At the PBE level, a neutral Ga-site vacancy (site 1 of 2) in InGa2AlO6 [No. 8] (30-site supercell, all Δμ = 0 relative to the elemental phases) (remark: doubtful: it includes the strain energy of another functional's geometry) shows a defect formation energy of 8.86 eV.

At the LAK level, neutral antisite In on the Ga sublattice in InGaAl2N4 [No. 6] (32-site supercell, all Δμ = 0 relative to the elemental phases) (remark: doubtful: it includes the strain energy of another functional's geometry) shows a defect formation energy of 1.84 eV.

At the PBEsol level, a neutral F vacancy (next to 3 F, 2 Lu and 1 Y) in YLuF6 [P2/m] (32-atom cell, from the pure elements) shows a defect formation energy of 6.41 eV.

According to PBE+D3(BJ), a neutral Hf interstitial in HfZrSSe3 [No. 156] (biaxially strained by +0.75% in the (0001) plane, supercell of 24 atoms, pure-element chemical potentials) has a defect formation energy of -1.70 eV.

At the r2SCAN level, a neutral C vacancy (next to 4 Ti and 2 V) in TiVC2 [P4/mmm] (32-atom cell, from the pure elements) shows a defect formation energy of 0.59 eV.

According to PBEsol, a neutral O vacancy (next to 1 Mo and 1 Ti) in Ba2TiMoO6 [P4/mmm] (30-atom cell, from the pure elements) has a defect formation energy of 5.49 eV.

At the LDA level, the neutral H interstitial in Ni2SbTe2 [No. 194] (30-site supercell, all Δμ = 0 relative to the elemental phases) (remark: doubtful: it includes the strain energy of another functional's geometry) shows a defect formation energy of 0.23 eV.

At the r2SCAN+D3(BJ) level, a neutral Pt-site vacancy (site 2 of 3) in Pt3TeSe5 [No. 156] (36-site supercell, all Δμ = 0 relative to the elemental phases) shows a defect formation energy of 2.85 eV.

At the WC level, a neutral Ga-on-Sb antisite (next to 3 Ga and 1 In) in In2Ga3As3Sb2 [Cm] (30-atom cell, from the pure elements) (remark: doubtful: it includes the strain energy of another functional's geometry) shows a defect formation energy of 1.08 eV.

At the PET-OMAD-S (machine-learned potential) level, a neutral Si-site vacancy (site 8 of 9) in Si3C [No. 156] (36-atom simulation cell, C-rich chemical potentials) shows a defect formation energy of 0.04 eV.

At the SevenNet-l3i5 (machine-learned potential) level, a neutral In-site vacancy in InGaO3 [No. 148] (40-site supercell, all Δμ = 0 relative to the elemental phases) shows a defect formation energy of 7.58 eV.

At the MACE-MPA-0 (machine-learned potential) level, a neutral O vacancy (next to 1 Nb and 1 Ti) in Ba2TiNbO6 [P4/mmm] (30-atom cell, from the pure elements) shows a defect formation energy of 5.88 eV.